Calculated properties

a mean-field microkinetic model on rev-vdW-DF2 (worse than guessing on published processes) gives thermal atomic layer deposition of rhodium from [Rh(acac)(cod)] and CH₃OH on the Rh(111) surface (doses: 10 Pa for 2 s then 100 Pa for 10 s, with 5 s purges, acac: acetylacetonate, cod: 1,5-cyclooctadiene) (remark: this model missed its lab check; the model has no sink for the precursor's carbon, so any that stays limits growth; no growth of Rh, with solid C favoured; that may be false, as this functional puts deposition too far uphill) a net Rh deposition per ALD cycle at 100 °C of 0.00 atoms/nm², a net Rh deposition per ALD cycle at 200 °C of 0.00 atoms/nm², a net Rh deposition per ALD cycle at 300 °C of 0.00 atoms/nm² and a net Rh deposition per ALD cycle at 400 °C of 0.00 atoms/nm².